DD-r2SCAN predicts that Nb on Hf's site next to Si on Hf's site in monoclinic HfO2 (space group P21/c) (net spin 1 μB at charge 0 and 2 μB at charge -1, in a metastable form at charge 0) (remark: such values missed their lab check) has a PL FWHM (0 K, electron capture, initial charge 0) of 0.55 eV.

G0W0@ωB97X-D3(BJ)//ωB97X-D3(BJ) gives gaseous IrCl3(NH2) (name: amidotrichloroiridium) (remark: not checked against measurements) a vertical ionization energy from occupied level 19 (counted from the HOMO, degenerate levels as one) of 24.6 eV, a vertical ionization energy from occupied level 20 (counted from the HOMO, degenerate levels as one) of 25.2 eV and a vertical ionization energy from occupied level 21 (counted from the HOMO, degenerate levels as one) of 28.3 eV.

HSE06-D3//r2SCAN+rVV10 gives CO$_{2}$ on 1 ML Cl-capped Si(111) (one Cl atop each top Si) (molecularly adsorbed at 0.87 per nm²) (remark: not checked against measurements) an E$_{ad}$ (negative values indicate attraction to the surface) of -0.13 eV.

r2SCAN gives an O atom (bonded to 2 In and 2 Zn; 3.00 Å from the defect) at interstitial H (charge -1; as H on metal; nearest metals Zn at 1.7 Å, Zn at 1.8 Å, Zn at 2.9 Å, Zn at 2.9 Å and In at 3.1 Å) in amorphous In-Ga-Zn oxide (In:Ga:Zn = 5:1:6) (remark: not checked against measurements; a learned potential made the glass; usually not the lowest form at this charge; without the cell's charged background, about 0.2 eV higher per unit of positive charge; with the core hole its sign may differ) an initial-state ΔBE(O 1s) vs. the O mean in the defect-free film of -0.07 eV and an initial-state chemical shift of the O 1s XPS binding energy from the same atom's defect-free value of -0.12 eV.

rev-vdW-DF2 predicts that the reaction Ni(acac)2* → Ni(CH3C(O)CHC(CH2)O)(acac)* + H* on Ni/Si-terminated NiSi(111) precovered with 5.2 Cl per nm² (1.54 nm² cell, acac: acetylacetonate) (remark: this method missed its lab check on clean surfaces' barriers; the layer rearranges into a higher form than its reference, and a lower one may exist; the search may have missed a lower arrangement of the layer; any barrier to entering the layer is left out) has a transition-state energy relative to the gas-phase reactant of 0.06 eV.

PBEsol on r2SCAN geometries predicts that the recoil ejection of F from the surface of pristine Al(111) after an uptake of 7.3 F atoms nm⁻² (T = 0 K, cell area A = 0.83 nm², outward recoil ⊥ surface, outermost F bound to 1 surface Al) (remark: the same calculation in r2SCAN missed its lab check on differences between elements' cohesive energies) has a rigid dissociation energy for loss of neutral F (no atoms relaxed) of 7.24 eV.

r2SCAN+rVV10 predicts that polar orthorhombic ZrO$_{2}$ (space group Pca2_1) with 9.38% of the cations replaced by La and 9.38% by V (relaxed lattice parameters and positions (zero stress), one Zr$_{26}$La$_{3}$V$_{3}$O$_{64}$ SQS, no configurational averaging) (remark: not checked against measurements; the polar phase is strongly distorted) has a computed bandgap (counting any defect levels) of 2.36 eV.

binary-encounter-Bethe (BEB) theory on G0W0 levels//ωB97X-D3(BJ) gives gaseous nOctSH (name: 1-octanethiol) (remark: not checked against measurements) a total ionization cross section at an incident electron energy of 10 eV of 0.158 Å², a total ionization cross section at an incident electron energy of 12 eV of 0.754 Å², a total ionization cross section at an incident electron energy of 15 eV of 3.76 Å², a total ionization cross section at an incident electron energy of 20 eV of 10.1 Å², a total ionization cross section at an incident electron energy of 30 eV of 19.3 Å² and a total ionization cross section at an incident electron energy of 50 eV of 26.4 Å².

r2SCAN with HSE06 band edges predicts that the Mn$_{\mathrm{Sr}}$ defect in cubic SrTiO$_{3}$ (best-case growth conditions for incorporation, μ_Mn = 0 eV and μ_Sr = -2.94 eV with the elemental standard states as zero) (remark: not checked against measurements) has a formation energy (charge +2, Fermi level at VBM) of -2.45 eV, a formation energy (charge +1, Fermi level at VBM) of -1.03 eV, a formation energy (charge 0, Fermi level at VBM) of 1.10 eV and a formation energy with the Fermi level at midgap of 0.63 eV.

LDA predicts that polar orthorhombic (Pca21) ZrO$_{2}$ ((101) film, -3% biaxial strain, homogeneous switching via Pbcm with O crossing the cation planes) (remark: not checked against measurements) has an energy barrier to polarisation reversal, ΔE$_{b}$ of 93.0 meV per formula unit and a P$_{s}$ along c (ΔP/2) of 63.1 μC/cm².

r2SCAN + T-matrix and Boltzmann transport predicts that the B$_{\mathrm{i}}$ defect in wurtzite BeO (charge state +3, free-carrier scattering neglected, directionally averaged) (remark: this method missed its lab check on dopants that give free carriers; the defect's scattering is probably a little low) has a k$_{L}$ (300 K, defect conc. 1e17 cm⁻³) of 353 W m⁻¹ K⁻¹, a κ$_{ph}$ (T = 300 K, n$_{def}$ = 1 × 10¹⁸ cm⁻³) of 346 W m⁻¹ K⁻¹, a k$_{L}$ (300 K, defect conc. 1e19 cm⁻³) of 291 W m⁻¹ K⁻¹, a phononic thermal conductivity at 300 K with 1 × 10²⁰ defects per cubic centimeter of 143 W m⁻¹ K⁻¹ and a κ$_{lat}$(300 K) at a defect concentration of 1×10²¹ cm⁻³ of 50.8 W m⁻¹ K⁻¹.

r2SCAN+rVV10//rev-vdW-DF2 predicts that the surface reaction H$_{2}$O* → OH* + H* over PtSi(011), Si-terminated, axes b < a < c, with a preadsorbed O density of 7.6 per nm² (surface cell area 1.58 nm²) (remark: the same calculation in rev-vdW-DF2 missed its lab check on clean surfaces' barriers; the layer has a lower arrangement that the search missed; the surface itself rearranges; counts from the reactant's rearranged layer; may include a further rebuilding of the surface; any barrier to entering the layer is left out) has a transition-state energy relative to the gas-phase reactant of -0.36 eV.